Calculations on TiW₅ [C2/m] with PET-OMAD-S (machine-learned potential) yield a bulk modulus of 254 GPa. With PBEsol, we obtain for VFeNi₄ [Cmmm] (remark: doubtful) a net moment of 0.00 μB per atom. With LDA, we obtain for CsNaPdSe₂ [Imm2] a volume of 27.1 Å³ per atom. With PET-OMat-S (machine-learned potential), we obtain for TiIn3C3 [P63/mmc] a volume of 15.5 Å³ per atom. With HSEsol+SOC, we obtain for Ta₂W₃Mo₂ [R3̄m] a theoretical band gap of 0.00 eV. With PBEsol, we obtain for K₄Li₂AlGaP₄ [I222] (at 8 GPa) a volume of 19.0 Å³ per atom. With r2SCAN, we obtain for Ba₂TiSnO₆ [P4/mmm] (-0.75% uniaxial strain along [001]) a mean transverse strain of 0.194 %. Calculations on Co2Pd6Ni [Fmmm] (+1.5% biaxial strain in the (001) plane) with EAM (force field) yield a volume of 13.8 Å³ per atom.